Compound, Theory, Result
"In for Si in plane 1 (site 2, with 1 Ti, 1 Ge and 3 Si as neighbours) at a contact of amorphous Ti0.50(Si,Ge)0.50 on Si0.5Ge0.5, wide sample 9", "PET-MAD (a learned potential, unrelaxed)", segregation energy relative to the bulk -0.565 eV
Si hopping along O-Si⁴⁺-O in amorphous SiO2 with an oxygen vacancy (around 13: Si-O-Si 120° and 151°) at +5.0% strain, PET-MAD (a learned potential), energy change ΔE of the diffusion jump -0.746 eV; hopping barrier 0.994 eV
"Σ5(210) grain boundary in Cu, second form, with its roomy atom taken out, in a 2-fold cell", PET-MAD (a learned potential), energy of segregation per defect 0.0667 eV; boundary energy γ 1.41 J m⁻²; excess volume per unit area 0.455 angstrom
CH3F exchanging with F2Si in an F-capped Si2O2 ring, CCSD(T) at the basis limit, ΔE‡ 1.948 eV; energy of reaction -1.958 eV
Σ5(210) grain boundary in copper with sulfur replacing the host atom at the small-volume site, "r2SCAN (on a learned potential's structure, mesh ang: 32)", energy of segregation per defect -1.22 eV; boundary energy γ -0.367 J m⁻²
a Σ11(113) grain boundary in W with B in hole 1 and B in hole 2, PET-MAD (a learned potential), energy of segregation per defect -2.88 eV; boundary energy γ -0.482 J m⁻²; excess volume per unit area 0.496 angstrom
"oxygen on a monolayer of Pd on Au(111), after 1 L of O2 at 600 K", PET-MAD (a learned potential), adsorption energy of the last O atoms added -2.44 eV; average oxygen chemisorption energy -2.40 eV
BF insertion into H3Si-SiH3, "OrbMol (a learned potential, on PBE0 structures)", E(TS) − E(separated reactants) for insertion 103.95 kJ mol⁻¹; Δ_rE -140.24 kJ mol⁻¹; singlet-triplet energy gap ΔE_ST of the attacker 262.59 kJ mol⁻¹